Computed values

* ScH2⁻ + H dissociation channel of isolated ScH3⁻: ωB97M-V//ωB97X-D3(BJ) (remark: not checked against measurements; spin-contaminated) dissociation energy at 0 K 3.25 eV
* NbCl4⁺ formation via neutral loss of NCO from NbCl4(NCO)⁺ in the gas phase: ωB97M-V//ωB97X-D3(BJ) (remark: not checked against measurements) dissociation energy at 0 K 0.85 eV
* the gas-phase dissociation HfCp(OH)2⁻ → HfCp(OH)⁻ + OH: ωB97M-V//ωB97X-D3(BJ) (remark: not checked against measurements) dissociation energy at 0 K 5.31 eV
* reaction BiBr2⁺(g) → BiBr(g) + Br⁺(g): ωB97M-V//ωB97X-D3(BJ) (remark: not checked against measurements) dissociation energy at 0 K 5.74 eV
* gas-phase dissociation Ir(acac)(CO)2⁺ → Ir(CO)2⁺ + acac, acac: acetylacetonato: ωB97M-V//ωB97X-D3(BJ) (remark: not checked against measurements; a ground state's spin is unsure) dissociation energy at 0 K 4.94 eV
* the gas-phase dissociation La(vinyl)Cl2⁺ (rearranged) → LaCl2⁺ + C2H3: ωB97M-V//ωB97X-D3(BJ) (remark: not checked against measurements) dissociation energy at 0 K 1.10 eV
* gas-phase dissociation Ru(Me-amd)2(CO)2⁺ → Ru(Me-amd)(CO)2⁺ + Me-amd, Me-amd: N,N'-dimethylacetamidinato: ωB97M-V//ωB97X-D3(BJ) (remark: not checked against measurements; a ground state's spin is unsure) dissociation energy at 0 K 3.36 eV
* reaction CH2F2⁺(g) → CH2F(g) + F⁺(g): ωB97M-V//ωB97X-D3(BJ) (remark: not checked against measurements) dissociation energy at 0 K 10.13 eV
* MgF⁻ + Cl dissociation channel of isolated MgFCl⁻: ωB97M-V//ωB97X-D3(BJ) (remark: not checked against measurements) dissociation energy at 0 K 4.17 eV
* gas-phase dissociation TeEtF⁻ → TeF⁻ + C2H5: ωB97M-V//ωB97X-D3(BJ) (remark: not checked against measurements) dissociation energy at 0 K 1.06 eV
* the gas-phase dissociation Mo(allyl)(CO)⁻ → Mo(allyl)⁻ + CO: ωB97M-V//ωB97X-D3(BJ) (remark: not checked against measurements; a ground state's spin is unsure) dissociation energy at 0 K 1.68 eV
* gas-phase dissociation InMe2(NMe3)⁻ → InMe2⁻ + NMe3: ωB97M-V//ωB97X-D3(BJ) (remark: not checked against measurements) dissociation energy at 0 K 0.28 eV
* the gas-phase dissociation Ga(AsH3)⁺ → Ga⁺ + AsH3: ωB97M-V//ωB97X-D3(BJ) (remark: not checked against measurements) dissociation energy at 0 K 0.66 eV
* loss of CO⁺ from gaseous Fe(C2H4)(CO)4⁺ to leave neutral Fe(C2H4)(CO)3: ωB97M-V//ωB97X-D3(BJ) (remark: not checked against measurements; the double hybrid and the other functionals disagree; a ground state's spin is unsure) dissociation energy at 0 K 8.35 eV
* gas-phase dissociation RhCp(C2H4)⁺ → RhCp⁺ + C2H4: ωB97M-V//ωB97X-D3(BJ) (remark: not checked against measurements) dissociation energy at 0 K 1.63 eV
* loss of OH⁺ from gaseous GeO(OH)2⁺ to leave neutral GeO(OH): ωB97M-V//ωB97X-D3(BJ) (remark: not checked against measurements) dissociation energy at 0 K 6.63 eV
* the gas-phase dissociation AuBr⁻ → Au⁻ + Br: ωB97M-V//ωB97X-D3(BJ) (remark: not checked against measurements; unsure, as CCSD(T) disagrees; includes a large, rough spin-orbit shift) dissociation energy at 0 K 2.70 eV
* the gas-phase dissociation ReO2Cl2⁻ → ReOCl2 + O⁻: ωB97M-V//ωB97X-D3(BJ) (remark: not checked against measurements) dissociation energy at 0 K 6.99 eV
* gas-phase dissociation AlH2Me⁻ → AlH2 + CH3⁻: ωB97M-V//ωB97X-D3(BJ) (remark: not checked against measurements) dissociation energy at 0 K 3.58 eV
* gas-phase dissociation ZrCp2Me2⁻ → ZrCpMe2 + Cp⁻: ωB97M-V//ωB97X-D3(BJ) (remark: not checked against measurements) dissociation energy at 0 K 2.75 eV
* the gas-phase dissociation GaF2Br⁺ → GaF2 + Br⁺: ωB97M-V//ωB97X-D3(BJ) (remark: not checked against measurements) dissociation energy at 0 K 3.86 eV
* the gas-phase dissociation BMe2(NSi2H6)⁺ → BMe2⁺ + NSi2H6: ωB97M-V//ωB97X-D3(BJ) (remark: not checked against measurements) dissociation energy at 0 K 2.75 eV
* gas-phase dissociation SiMeBr3⁻ → SiBr3 + CH3⁻: ωB97M-V//ωB97X-D3(BJ) (remark: not checked against measurements) dissociation energy at 0 K 4.58 eV
* the gas-phase dissociation Mo(NtBu)2(NMe2)⁻ → Mo(NtBu)2⁻ + NMe2: ωB97M-V//ωB97X-D3(BJ) (remark: not checked against measurements) dissociation energy at 0 K 3.45 eV